Calculated properties

Q: What does hybrid DFT (HSE06) give for V_O defect in amorphous Ga-Zn oxide, Ga/Zn = 5/1 (averaged over sites, E_F = CBM, ½O2 reference) (remark: a learned potential made the glass; not checked against measurements)?
A: The charged-state formation energy (q = +2) is 4.82 eV and the charged-state formation energy (q = 0) is 3.80 eV.

Task: estimate the optB88-vdW//rev-vdW-DF2 result for AlCl2* on Al/Ir-terminated IrAl(110) (remark: the same calculation in rev-vdW-DF2 missed its lab check).
Answer: formation energy with Al(s), HCl(g) and H2(g) as reference states -4.29 eV

Q: What does RPBE//rev-vdW-DF2 give for RhCp(CO) adsorbed on Rh(111) (remark: the same calculation in rev-vdW-DF2 missed its lab check)?
A: The formation energy relative to Rh(s), CH4(g), H2O(g) and H2(g) is 8.01 eV.

Q: What does optB88-vdW//rev-vdW-DF2 give for CH3C(CH3)N adsorbed on the (111) facet of NiSi2 with Si as the terminating layer (remark: the same calculation in rev-vdW-DF2 missed its lab check)?
A: The formation energy taking CH4(g), NH3(g) and H2(g) as reference states is 2.13 eV.